First-principles data

formula & symmetry & case & theory & result \\
\hline
manganese gallium selenide (Mn$_2$Ga$_2$Se$_5$) & - & 2D sheet, bilayer, 0° twist, Se over deeper-lying Se & r²SCAN+rVV10 & magnetization M 1.1 μ_B/atom \\
Cd$_2$MgSe$_2$Te & #44 & - & PBEsol+D3 & orientationally averaged effective hole mass (harmonic average) 0.276 m_e \\
scandium hafnium arsenide (ScHf$_2$As) & #63 & - & HSE06 & DOS within ~0.4 eV of E$_F$ 0.591 states/eV per atom \\
Pb$_3$Se$_2$SnTe$_2$ & #8 & - & r2SCAN & unit cell dimension a 14.88 Å; unit cell dimension b 4.465 Å; unit cell dimension c 7.744 Å; theoretical density 7.548 g/cm^3; mean nearest-neighbor separation 3.026 Å; interaxial angle β in the conventional cell 99.36 deg \\